First-principles data

At the r²SCAN+rVV10 level, a-GeO2–SiO2 (87 mol% GeO2, 13 mol% SiO2) (remark: a learned potential made the glass) shows a ⟨Z*⟩ of Ge of 3.24 e, a ⟨Z*⟩ of O of -1.63 e and a ⟨Z*⟩ of Si of 3.33 e.

At the r²SCAN+rVV10 level, a-(HfO2)0.62(SiO2)0.27(ZrO2)0.11 (remark: a learned potential made the glass) shows a ⟨Z*⟩ of Hf of 4.87 e, a ⟨Z*⟩ of O of -2.26 e, a ⟨Z*⟩ of Si of 3.57 e and a ⟨Z*⟩ of Zr of 4.83 e.

According to r²SCAN+rVV10, a-(TiO2)0.667(Ta2O5)0.189(Nb2O5)0.069(SiO2)0.075 (remark: a learned potential made the glass) has a ⟨Z*⟩ of Nb of 6.58 e, a ⟨Z*⟩ of O of -2.55 e, a ⟨Z*⟩ of Si of 4.12 e, a ⟨Z*⟩ of Ta of 6.29 e and a ⟨Z*⟩ of Ti of 5.14 e.

At the r²SCAN+rVV10 level, amorphous Si70Y30 oxide (remark: a learned potential made the glass) shows a ⟨Z*⟩ of O of -1.81 e, a ⟨Z*⟩ of Si of 3.25 e and a ⟨Z*⟩ of Y of 3.64 e.

At the r²SCAN+rVV10 level, a-(SnO2)0.656(GeO2)0.169(In2O3)0.058(ZnO)0.116 (remark: a learned potential made the glass) shows a ⟨Z*⟩ of Ge of 3.61 e, a ⟨Z*⟩ of In of 3.41 e, a ⟨Z*⟩ of O of -2.03 e, a ⟨Z*⟩ of Sn of 4.08 e and a ⟨Z*⟩ of Zn of 2.26 e.

At the r²SCAN+rVV10 level, a-As24Sb7Se69 (at.%) (remark: a learned potential made the glass) shows a ⟨Z*⟩ of As of 1.86 e, a ⟨Z*⟩ of Sb of 2.75 e and a ⟨Z*⟩ of Se of -0.93 e.

According to r²SCAN+rVV10, a-(Al2O3)0.562(SiO2)0.344(BaO)0.094 (remark: a learned potential made the glass) has a ⟨Z*⟩ of Al of 2.71 e, a ⟨Z*⟩ of Ba of 2.65 e, a ⟨Z*⟩ of O of -1.78 e and a ⟨Z*⟩ of Si of 3.14 e.

At the r²SCAN+rVV10 level, a-(SiO2)0.795(Al2O3)0.205 (remark: a learned potential made the glass) shows a ⟨Z*⟩ of Al of 2.66 e, a ⟨Z*⟩ of O of -1.64 e and a ⟨Z*⟩ of Si of 3.17 e.

According to r²SCAN+rVV10, a-Si0.79Mg0.21O1.39N0.27 (remark: a learned potential made the glass) has a ⟨Z*⟩ of Mg of 2.03 e, a ⟨Z*⟩ of N of -2.01 e, a ⟨Z*⟩ of O of -1.71 e and a ⟨Z*⟩ of Si of 3.15 e.

According to r²SCAN+rVV10, amorphous La50Nb50 oxide (remark: a learned potential made the glass) has a ⟨Z*⟩ of La of 4.39 e, a ⟨Z*⟩ of Nb of 5.43 e and a ⟨Z*⟩ of O of -2.46 e.

According to r²SCAN+rVV10, a-(Al2O3)0.471(SrO)0.324(HfO2)0.103(SiO2)0.103 (remark: a learned potential made the glass) has a ⟨Z*⟩ of Al of 2.63 e, a ⟨Z*⟩ of Hf of 4.29 e, a ⟨Z*⟩ of O of -1.88 e, a ⟨Z*⟩ of Si of 3.05 e and a ⟨Z*⟩ of Sr of 2.47 e.

At the r²SCAN+rVV10 level, a-Ge5Te66Se29 (at.%) (remark: a learned potential made the glass) shows a ⟨Z*⟩ of Ge of 2.68 e, a ⟨Z*⟩ of Se of -1.34 e and a ⟨Z*⟩ of Te of 0.39 e.